According to MACE-MPA-0 (machine-learned potential), a two-dimensional crystal of niobium diselenide (under an in-plane biaxial strain of -1.5%) has a lowest zone-centre optic mode frequency (negative when imaginary) of 118.0 cm^-1. At the MS2 level, gallium(II) sulfide (P6$_{3}$/mmc) (NiAs-type before relaxation) shows an electronic density of states near the Fermi level (within about 0.2 eV) of 0.289 states/eV per atom and a Fermi velocity averaged over the Fermi surface of 7.770 10⁵ m/s. At the PBE+D3 level, AgNaF2 (R-3m) shows a calculated E$_{gap}$ of 1.44 eV. According to PBE, SrMnCu8Ga4 (I4/mcm) has a calculated k-mesh bandgap (can be wider than the actual bandgap, values under 0.1 eV given as 0) of 0.00 eV. At the LDA level, MgCd$_{2}$S$_{2}$Se (P3m1) shows a volume of 24.6 Å3/atom. According to HSE06, Hf$_{2}$Sn$_{3}$O$_{10}$ (Cmmm) (lattice parameters set to Ti$_{2}$Sn$_{3}$O$_{10}$ values) has a calculated smallest direct gap of 4.667 eV. At the SevenNet-l3i5 (machine-learned potential) level, NbAlN$_{2}$ (P$\bar{6}$) (remark: without LO-TO splitting) shows a highest phonon wavenumber at q = 0 (without LO–TO splitting) of 633 cm^-1. According to PBE, VHfCN (R3m) (on the lattice of TiHfCN) has a calculated E$_{gap}$ of 0.00 eV. According to PBE, BaHBr (P4/nmm) has a calculated smallest direct gap of 3.208 eV. At the PBEsol level, Rh (Fm-3m) shows an elastic tensor component C$_{44}$ of 213.4 GPa, a Poisson's ratio (Voigt–Reuss–Hill average) of 0.253, a longitudinal wave velocity of the polycrystalline aggregate of 6.492 km/s, a transverse sound velocity v$_{t}$ of the polycrystalline aggregate of 3.733 km/s and a θ$_{D}$ from elastic constants of 517.9 K. As measured, it has a C44 of 184 GPa (single crystal), a Poisson's ratio of 0.26 (fcc), a longitudinal speed of sound of 6 km/s, a transverse speed of sound of 3470 m/s and a Debye temperature of 480 K (low-temperature value). According to PET-OMAD-S+D3(BJ) (machine-learned potential), 2H-tungsten diselenide (P6$_{3}$/mmc) (ε$_{biax}$ = +1.6% in the (0001) plane) has a ΔE vs. the undeformed cell of 7.594 meV/atom and a mean in-plane stress σ$_{∥}$ (positive = tensile) of 3.926 GPa. At the PET-MAD-S 1.6+D3(BJ) (machine-learned potential) level, GeSi$_{2}$N$_{4}$ (Cc) (-2.4% strain along the [010] axis, no transverse cell relaxation) shows a ΔE vs. the undeformed cell of 8.953 meV/atom and a tension-positive uniaxial stress of -12.07 GPa. According to LDA, ZrTiSiGe (Pm) has an electronic density of states near the Fermi level (within about 0.2 eV) of 0.274 states/eV per atom. At the r²SCAN level, AuCuSnBi (P3m1) shows an electronic density of states near the Fermi level (within about 0.2 eV) of 0.426 states/eV per atom and a Fermi velocity averaged over the Fermi surface of 8.449 10⁵ m/s. According to PW91, Y$_{2}$V$_{2}$O$_{3}$S$_{3}$ (P$\bar{4}$m2) has an electronic density of states near the Fermi level (within about 0.2 eV) of 0.370 states/eV per atom, a spin polarization near the Fermi level of 87.72 % and a highest spin moment of any atom of 1.690 μB. According to WC, gadolinium hexaboride (Pm$\bar{3}$m) (remark: doubtful) has an electronic density of states near the Fermi level (within about 0.2 eV) of 0.115 states/eV per atom and a spin polarization near the Fermi level of 7.77 %.